Simulation summary

At the r2SCAN+rVV10 level, Ag₂CdGeS₄ [Pc] shows a bulk modulus B0 of 61 GPa.
According to r2SCAN, Be₂PbGeP₄ [I4̄] has an atomic volume of 19 Å³ per atom.
According to the study of adsorption in HSE06+D4 (starting from r2SCAN's structures), the Cr₅B₃ (213) surface [I4/mcm] has an O adsorption energy (HSE06+D4) of -1.99 eV, a N adsorption energy (HSE06+D4) of -2.31 eV and a nitrogen adsorption energy minus oxygen adsorption energy using HSE06 with the D4 dispersion correction of -0.32 eV.
According to r2SCAN, the ThMgAu₂ (211) surface [Fm3̄m] has a work function of 3.4 eV.
According to r2SCAN, ordered Ta₀.₅Nb₂.₅C₂ [C2/m] has a formation energy of -0.6 eV/atom.
According to RPBE, the Pd₃S₄ (331) surface [Fd3̄m] has an energy of hydrogen adsorption with the revised Perdew–Burke–Ernzerhof (RPBE) functional of -0.19 eV.
According to the study of adsorption in BEEF-vdW (on RPBE's structures), the Fe₄CoAl₅ (105) surface [P4/mmm] has a Bayesian error estimate σ for the adsorption energy of hydrogen (BEEF-vdW) of 0.05 eV, a Bayesian error estimate σ for the adsorption energy of sulfur (BEEF-vdW) of 0.15 eV and a σ_BEEF-vdW(ΔE_ads(H) − ΔE_ads(S)) of 0.12 eV.
According to HSE06, SnSiO₃ [P2/c] has a theoretical direct band gap of 3.45 eV.
According to r2SCAN, the Zr₃GaO (130) surface [Cmcm] has an adsorption energy of intact H₂ (r²SCAN) of -0.49 eV.
At the DD-RSH-CAM level, LiAlTe2 [I-42d] shows a theoretical band gap energy Eg from DD-RSH-CAM of 3.60 eV.
At the the study of adsorption in HSE06 (starting from r2SCAN's structures) level, the Ta₅Mo₁₁ (110) surface [P4/mmm] shows a HSE06-calculated hydrogen adsorption energy ΔE_H of -0.996 eV.
According to r2SCAN+rVV10, RbCaBr₃ [Pnma] has an atomic volume of 33 Å³ per atom.